Simulation summary

Formula & Case & Theory & Remark & Result \\
\hline
β-Si3N4(0001) with 6.0 NH2 and 6.0 NH per nm² & band of the N-H stretch of weakly hydrogen-bonded NH2 bonded to Si (one mode per cell) at the reacting site after the step N-H* + HfI4 → N-HfI3* + HI, 1.5 nm² cell & PBEsol & not checked against measurements; the product may have lower forms & infrared intensity (per cell, field normal to the surface) 26 km/mol \\
bare W(110) & band of the bend of CH bonded to two C and W (mixed with the C-C stretch of CH bonded to two C and W; bend of CH bonded to two C and two W; the 3rd highest in wavenumber of 7 such; one mode per cell) at the reacting site after the step aniline → NHPh* + H* (aniline dissociates at a bond to H), 1.1 nm² cell & r2SCAN+rVV10 & not checked against measurements; the product may have lower forms & infrared intensity (per cell, field normal to the surface) 0.1 km/mol \\
bare buckled-dimer Ge(100)-p(2×2) surface & band of the rock of CH3 bonded to Si (mixed with the antisymmetric Si-C stretch of CH3 bonded to Si; the 3rd highest in wavenumber of 3 such; 2 modes per cell) at the reacting site after the step SiMe3(NMe2) → SiMe3* + NMe2*, 1.3 nm² per periodic cell & r2SCAN+rVV10 & not checked against measurements; the product may have lower forms & infrared intensity (per cell, field normal to the surface) 0.2 km/mol \\
amorphous InGaZnO4 with 6.9 OH per nm² & band of the O-H stretch of OH bonded to Hf and In (one mode per cell) at the reacting site after the step O-HfCl3* + H2O → O-HfCl2(OH)* + HCl (earlier: HfCl4 binds at O-H and loses Cl as HCl), 1.2 nm² cell & PBEsol & not checked against measurements; one small patch, and a learned potential made the glass; other bonds also changed, which the equation doesn't show; the product may have lower forms & infrared intensity (per cell, field normal to the surface) 40 km/mol \\
α-cristobalite SiO2(101) with 4.9 single silanols per nm² & band of the O-H stretch of weakly hydrogen-bonded OH bonded to Si (the higher in wavenumber of 2 such; one mode per cell) at the reacting site before the step O-HfI3* + H → O-HfI2* + HI (earlier: HfI4 binds at O-H and loses I as HI), 1.6 nm² cell & PBEsol & not checked against measurements; rough, from few k-points & infrared intensity (per cell, summed over both in-plane directions) 410 km/mol \\
Mo(110) with no preadsorbed species & band of the bend of SiH bonded to three Mo (the higher in wavenumber of 2 such; 2 modes per cell) at the reacting site after the step Si2H6 → SiH3* + SiH3*, 1.1 nm² per periodic cell & rev-vdW-DF2 & not checked against measurements; the product may have lower forms & infrared intensity (per cell, field normal to the surface) 0.0 km/mol \\
Ir(111) with no preadsorbed species & band of the rock of CH2 bonded to C and Ir (mixed with the rock of CH3 bonded to C; one mode per cell) at the reacting site before the step ZnEt* → Zn* + Et* (earlier: ZnEt2 dissociates at its bond to Et), 1.0 nm² per periodic cell & r2SCAN+rVV10 & not checked against measurements; noisy force constants & infrared intensity (per cell, field normal to the surface) 0.0 km/mol \\
hexagonal La$_2$O$_3$(0001) hydroxylated to 10.0 OH groups per nm² & band of the Hf-O stretch of OH bonded to Hf and two La (mixed with the skeletal bend at La bonded to eight O; one mode per cell) at the reacting site after the step O-HfCl3* + H2O → O-HfCl2(OH)* + HCl (earlier: HfCl4 binds at O-H and loses Cl as HCl), 1.2 nm² per periodic cell & r2SCAN+rVV10 & not checked against measurements; one of several forms of this termination; the product may have lower forms; less sure, as it couples to atoms that were held & infrared intensity (per cell, field normal to the surface) 1.2 km/mol \\
AlN(10$\bar{1}$0) with NH$_2$ and H coadsorbed one per site on all first-layer Al and N atoms respectively & band of the rock of NH2 bonded to Al and Mo (one mode per cell) at the reacting site after the step N-H* + MoO2Cl2 → N-MoO2Cl* + HCl, 0.9 nm² per periodic cell & PBEsol & not checked against measurements; the product may have lower forms; less sure, as it couples to atoms that were held; rough, from few k-points & infrared intensity (per cell, summed over both in-plane directions) 210 km/mol \\
Si(100)-(2×1), with one H on each dimer atom & band of the N-C stretch of CH2 bonded to C and N (mixed with the C-C stretch of CH3 bonded to C; the lower in wavenumber of 2 such; one mode per cell) at the reacting site after the step Si-H* + Hf(NEtMe)4 → Si-Hf(NEtMe)3* + HNEtMe, 1.2 nm² cell & PBEsol & not checked against measurements; the product may have lower forms; rough, from few k-points & infrared intensity (per cell, summed over both in-plane directions) 53 km/mol \\
hydroxylated m-HfO$_2$($\bar{1}$11) with 2.3 terminal and 2.3 bridging OH groups per nm² & band of the rock of CH3 bonded to C (mixed with the twist of CH2 bonded to Al and C; the higher in wavenumber of 2 such; one mode per cell) at the reacting site after the step O-H* + AlEt3 → O-AlEt2* + C2H6, 1.3 nm² per periodic cell & r2SCAN+rVV10 & not checked against measurements; the product may have lower forms & infrared intensity (per cell, field normal to the surface) 0.7 km/mol \\
Ru(0001) with no preadsorbed species & band of the bend of CH bonded to two C and two Ru (mixed with the bend of CH bonded to two C and Ru; C-C stretch of CH bonded to two C and Ru; the 2nd highest in wavenumber of 3 such; one mode per cell) at the reacting site after the step RuCp2 → C10H9Ru* + H* (RuCp2 dissociates at a C-H bond of a ring), 1.0 nm² per periodic cell & PBEsol & not checked against measurements; the product may have lower forms & infrared intensity (per cell, field normal to the surface) 0.0 km/mol \\